ordered Hf0.5Ti0.5Si2(010) surface (space group Amm2), 5.4 Å film by DFT-PBEsol => DOS near E_F (about ±0.2 eV) 0.753 states/eV per atom